First-principles data

interstitial H near the interface of SiO2 on the polar faces of Al0.25Ga0.75N, 3.4 Å into the Al0.25Ga0.75N from interface 1, the metal face, (0001), of Al0.25Ga0.75N against SiO2, bonded to 1 N at charge +1, bonded to 2 Al + 1 Ga at charge -1, Fermi level at the VBM of Al0.25Ga0.75N, against H2 molecules by r²SCAN (remark: one site in one model; its depth differs with its charge; not checked against measurements) => formation energy (q = +1) -0.28 eV, formation energy (q = -1) 4.15 eV